DFT results

| Crystal | Space group | System | Functional | Average nearest-neighbor distance [angstrom] | Minimum first-shell distance around Ba [angstrom] | Longest center-to-vertex distance in the Ba coordination polyhedron [angstrom] |
|---|---|---|---|---|---|---|
| BaSb2 | P21/m | +3% uniaxial strain along [010], other dimensions held | DFT-PBE | 3.170 | 3.564 | 4.594 |